Simulation summary

With DFT (PBEsol), we obtain for WRuO4 [Cmmm] a mean density of states in a window of roughly ±0.4 eV centred on EF of 0.461 states/eV per atom. Calculations on a substitutional Te impurity at the Br site in cesium lithium iridium bromide (Cs2LiIrBr6) [P-3m1, No. 164] (site fraction 1/18) with DFT (PBEsol) yield a total magnetic moment per cell of 1 μB and a maximum local spin moment of 0.318 μB. With HSEsol, we obtain for VZn3Ga3 [R-3m] a mean density of states in a window of roughly ±0.4 eV centred on EF of 0.224 states/eV per atom, a G_VRH of 65.71 GPa, an E_VRH of 164.3 GPa, an elastic constant C11 of 236.2 GPa, an elastic constant C12 of 69.90 GPa and an elastic constant C13 of 48.80 GPa. With DFT (r2SCAN), we obtain for a neutral P-on-Ir antisite defect in Ir1 La2 O2 P2 Ru1 [P-4m2, No. 115] (32-site supercell) an average outward displacement of the defect's nearest neighbors of 0.089 angstrom and a maximum host-atom displacement of 0.515 angstrom.